Simulation summary

gaseous MoCp2H2; PBE0-D3(BJ); shortest Mo-C distance (centre to ligand): 2.227 Å; longest Mo-C distance (centre to ligand): 2.317 Å; Mo-H distance (centre to ligand): 1.675 Å; intrinsic atomic orbital charge on the central Mo: 0.64 e; Bader charge on the central Mo: 1.28 e
gaseous Mo(CO)4(OH2)⁻, doublet, anion of: aquatetracarbonylmolybdenum; ωB97X-D3(BJ); shortest Mo-C distance (center to ligand): 1.917 Å; longest Mo-C distance (center to ligand): 2.024 Å; Mo-O distance (center to ligand): 2.465 Å; smallest C-Mo-C angle: 86 degrees; largest C-Mo-C angle: 165 degrees; smallest C-Mo-O angle: 91 degrees
gaseous MoMe(CO)⁺, quintet, cation of: carbonyl(methyl)molybdenum; ωB97X-D3(BJ); shortest Mo-C distance (center to ligand): 2.064 Å; longest Mo-C distance (center to ligand): 2.135 Å; C-Mo-C angle: 94 degrees
gaseous Mo(CO)4(NH3), name: amminetetracarbonylmolybdenum; ωB97X-D3(BJ); shortest Mo-C distance (center to ligand): 1.920 Å; longest Mo-C distance (center to ligand): 2.043 Å; Mo-N distance: 2.333 Å; smallest C-Mo-C angle: 87 degrees; largest C-Mo-C angle: 172 degrees; smallest C-Mo-N angle: 93 degrees
gaseous Mo(EtCp)H2⁺, triplet, rearranged, cation of: (ethylcyclopentadienyl)dihydridomolybdenum; ωB97X-D3(BJ); shortest Mo-C distance: 2.229 Å; shortest Mo-H distance: 1.794 Å
gaseous MoCp2(OMe)⁺, singlet, cation of: bis(cyclopentadienyl)(methoxo)molybdenum; ωB97X-D3(BJ); shortest Mo-C distance (center to ligand): 2.272 Å; longest Mo-C distance (center to ligand): 2.347 Å; Mo-O distance: 1.850 Å; Cp-Mo-Cp angle: 139 degrees; smallest Cp-Mo-O angle: 109 degrees; largest Cp-Mo-O angle: 112 degrees
gaseous MoMe(CO)⁻, quintet, anion of: carbonyl(methyl)molybdenum; ωB97X-D3(BJ) (remark: a ground state's spin is unsure); shortest Mo-C distance (center to ligand): 1.988 Å; longest Mo-C distance (center to ligand): 2.291 Å; C-Mo-C angle: 175 degrees
gaseous Mo(EtCp)(CO)⁺, triplet, cation of: carbonyl(ethylcyclopentadienyl)molybdenum; ωB97X-D3(BJ); shortest Mo-C distance (center to ligand): 2.043 Å; longest Mo-C distance (center to ligand): 2.304 Å; C-Mo-EtCp angle: 114 degrees